{"formula": "conversion of adsorbed CH3C(CH2)(CH3)NH2 and adsorbed oxygen into adsorbed CH3C(CH)(CH3)NH2 and adsorbed OH on W(110)", "xc": "RPBE//rev-vdW-DF2", "activation barrier from reactants adsorbed at infinite separation [eV]": 1.40}
{"formula": "the reaction cyclo[C(CH2CH3)(O)CHCCHCH]* + O* → cyclo[C(CH2CH3)(O)CHCCCH]* + OH* on Ir(100)", "xc": "r2SCAN+rVV10//rev-vdW-DF2", "remark": "the same calculation in rev-vdW-DF2 missed its lab check", "activation barrier from reactants adsorbed at infinite separation [eV]": 1.24}
{"formula": "the reaction Rh(acac)(cod)* + O* → Rh(cyclo[CH2CH2CHCHCH2CHCHCH])(acac)* + OH* on Rh(100)", "case": "acac: acetylacetonate, cod: 1,5-cyclooctadiene", "xc": "RPBE//rev-vdW-DF2", "activation barrier from reactants adsorbed at infinite separation [eV]": 1.21}
{"formula": "the reaction N2H4* + O* → NH2NH* + OH* on Ru(0001) precovered with 5.9 O per nm²", "case": "1.02 nm² cell", "xc": "r2SCAN+rVV10//rev-vdW-DF2", "remark": "the same calculation in rev-vdW-DF2 missed its lab check on clean surfaces' barriers", "activation barrier from reactants adsorbed at infinite separation [eV]": 0.39}
{"formula": "the reaction dmap* + H2O2* → Hdmap* + OOH* on Cu(111)", "case": "Hdmap: 1-dimethylamino-2-propanol, dmap: 1-dimethylamino-2-propoxide", "xc": "optB88-vdW//rev-vdW-DF2", "remark": "the same calculation in rev-vdW-DF2 missed its lab check; the top lies below the separated reactants or products", "activation barrier from reactants adsorbed at infinite separation [eV]": 0.10}
{"formula": "reaction of adsorbed Al(CH3CH(CH2)CH3)2 with adsorbed RuCl2(CO)3 to give adsorbed Al(CH3CH(CH2)CH3)2Cl and RuCl(CO)3 on the Al/Ru-terminated (110) surface of RuAl", "xc": "optB88-vdW//rev-vdW-DF2", "remark": "the same calculation in rev-vdW-DF2 missed its lab check; the saddle has no imaginary mode on a rigid slab", "activation barrier from reactants adsorbed at infinite separation [eV]": 0.04}
{"formula": "the reaction ZrCl4* + H* → ZrCl3* + HCl* on Al-terminated D023-ZrAl3(110)", "xc": "rev-vdW-DF2", "remark": "this method missed its lab check", "activation barrier from reactants adsorbed at infinite separation [eV]": 2.47}
{"formula": "the reaction HfCp(NH)Cl3* + H* → HfCp(NH)Cl2* + HCl* on Hf/N-terminated HfN(100)", "xc": "rev-vdW-DF2", "remark": "this method missed its lab check; only an estimate, as no saddle converged; a reactant or product has no intact minimum", "activation barrier from reactants adsorbed at infinite separation [eV]": 3.37}